Within r2SCAN+rVV10, Ir(001) on SrO(110) (rock salt structure) (remark: this method failed a lab check: a work of adhesion's change between two substrates) is found to have a work of separation W_sep of 2.08 J/m2, a metal–substrate work of adhesion W_a (not exceeding 2σ_metal) of 2.08 J/m2 and a Young contact angle θ_Y of 114 deg.
Within r2SCAN+rVV10, tetragonal TaO2 (110) grown on cubic LuMg (110) is found to have a work of separation W_sep of 2.59 J/m2, a shortest film–substrate distance of 2.01 Å and a work function difference (TaO2 minus LuMg) of 0.46 eV.
a film of Zn (0001) on PbF2 (111) was studied in r2SCAN+rVV10 (remark: this method failed a lab check: a work of adhesion's change between two substrates), where its work of separation W_sep equals 0.43 J/m2, its metal–substrate work of adhesion W_a (not exceeding 2σ_metal) equals 0.43 J/m2 and its Young contact angle θ_Y equals 104 deg.
Within r2SCAN+rVV10, rhombohedral MgCN2 (01-12) grown on rhombohedral NaLuS2 (0001) is found to have a work of separation W_sep of 0.33 J/m2, a shortest film–substrate distance of 2.35 Å and an interfacial dipole energy of 0.70 eV.
Within r2SCAN+rVV10, Fm-3m PbTe(110) on P43212 Cu2S(100) is found to have a work of separation W_sep of 0.54 J/m2, a shortest film–substrate distance of 2.59 Å and an interfacial dipole energy of -0.86 eV.
monoclinic ZrSe3 (001) grown on cubic ScNiSb (110) was studied in r2SCAN+rVV10, where its work of separation W_sep equals 1.04 J/m2, its shortest film–substrate distance equals 2.41 Å and its interfacial dipole energy equals 0.76 eV.
hexagonal LaZn5 (10-10) grown on cubic TiN (100) was studied in r2SCAN+rVV10, where its work of separation W_sep equals 1.49 J/m2, its shortest film–substrate distance equals 1.99 Å and its work function difference (LaZn5 minus TiN) equals 1.32 eV.
Within r2SCAN+rVV10, cubic VH2 (110) grown on tetragonal GeO2 (110) (remark: this method failed a lab check: work of separation) is found to have a work of separation W_sep of 1.86 J/m2.
Ni(111) on In2O3(11−20) (corundum structure) was studied in r2SCAN+rVV10 (remark: this method failed a lab check: a work of adhesion's change between two substrates), where its work of separation W_sep equals 1.84 J/m2, its metal–substrate work of adhesion W_a (not exceeding 2σ_metal) equals 1.84 J/m2 and its Young contact angle θ_Y equals 105 deg.
Within r2SCAN+rVV10, Fm-3m TaC(100) on R-3m Cs2O(0001) (remark: this method failed a lab check: work of separation) is found to have a work of separation W_sep of 0.46 J/m2.
Within r2SCAN+rVV10, fcc Pt (111) grown on hexagonal YCu5 (0001) is found to have a work of separation W_sep of 4.96 J/m2, a shortest film–substrate distance of 2.60 Å and a work function difference (Pt minus YCu5) of 1.61 eV.
I4/mmm La2O2Te(101) on I4/mmm OsAl2(101) was studied in r2SCAN+rVV10, where its work of separation W_sep equals 1.83 J/m2, its shortest film–substrate distance equals 1.77 Å and its interfacial dipole energy equals -2.85 eV.
Within r2SCAN+rVV10, C2/m CuAl(11-2) on P-62m TaN(10-10) is found to have a work of separation W_sep of 3.39 J/m2, a shortest film–substrate distance of 1.90 Å and a work function difference (CuAl minus TaN) of 0.57 eV.
P63/mmc BN(0001) on P212121 BaSiO3(001) was studied in r2SCAN+rVV10, where its work of separation W_sep equals 0.50 J/m2, its shortest film–substrate distance equals 1.54 Å and its interfacial dipole energy equals 0.98 eV.
I-4 Cu2ZnSnS4(100) on Pnma NaMgF3(010) was studied in r2SCAN+rVV10, where its work of separation W_sep equals 0.30 J/m2, its shortest film–substrate distance equals 2.70 Å and its interfacial dipole energy equals -0.08 eV.
Within r2SCAN+rVV10, zinc-blende AlSb (110) grown on rhombohedral InF3 (10-14) is found to have a work of separation W_sep of 1.66 J/m2 and a shortest film–substrate distance of 1.73 Å.
β′-TaRu (111) grown on tetragonal Zr5Te4 (110) was studied in r2SCAN+rVV10, where its work of separation W_sep equals 2.47 J/m2, its shortest film–substrate distance equals 2.53 Å and its work function difference (TaRu minus Zr5Te4) equals 0.92 eV.
Within r2SCAN+rVV10, a film of Al (111) on La2O3 (0001) (remark: this method failed its lab check) is found to have a work of separation W_sep of 1.04 J/m2, a metal–substrate work of adhesion W_a (not exceeding 2σ_metal) of 1.04 J/m2 and a Young contact angle θ_Y of 89 deg.
a film of In (101) on HfN (110) was studied in r2SCAN+rVV10, where its work of separation W_sep equals 2.19 J/m2, its metal–substrate work of adhesion W_a (not exceeding 2σ_metal) equals 1.03 J/m2, its Young contact angle θ_Y equals 0 deg and its equilibrium interface separation d_eq equals 2.38 Å.
hexagonal Be (0001) grown on tetragonal Ta2Ni (101) was studied in r2SCAN+rVV10, where its work of separation W_sep equals 4.22 J/m2, its shortest film–substrate distance equals 2.10 Å and its work function difference (Be minus Ta2Ni) equals 0.96 eV.
Within r2SCAN+rVV10, Pnma YScO3(110) on I4122 CdAs2(110) is found to have a work of separation W_sep of 0.86 J/m2, a shortest film–substrate distance of 2.12 Å and an interfacial dipole energy of -1.03 eV.
Within r2SCAN+rVV10, rhombohedral LaSb5O12 (10-11) grown on olivine-type Ca2GeO4 (101) is found to have a work of separation W_sep of 1.43 J/m2, a shortest film–substrate distance of 2.05 Å and an interfacial dipole energy of 3.32 eV.
cubic SrTiO3 (100) grown on tetragonal ZnGa2Se4 (100) was studied in r2SCAN+rVV10, where its work of separation W_sep equals 0.32 J/m2, its shortest film–substrate distance equals 3.04 Å and its interfacial dipole energy equals -0.66 eV.
Within r2SCAN+rVV10, tetragonal MoSi2 (101) grown on tetragonal TaO2 (100) is found to have a work of separation W_sep of 1.47 J/m2, a shortest film–substrate distance of 1.69 Å and a work function difference (MoSi2 minus TaO2) of 0.66 eV.